DFT results

1. orthorhombic SnCa2S4 in Pbam, No. 55: r2SCAN+D3(BJ)-ATM energy of formation -1.70 eV/atom
2. tetragonal In4AgAu in P4/mmm, No. 123: optPBE-vdW energy of formation -0.11 eV/atom
3. YNi3Cu2 in P6/mmm: r2SCAN+rVV10 energy of formation -0.25 eV/atom
4. trigonal Ti5WC4Si2 in P3m1, No. 156: SCAN (remark: doubtful: it includes the strain energy of another functional's geometry) energy of formation -0.80 eV/atom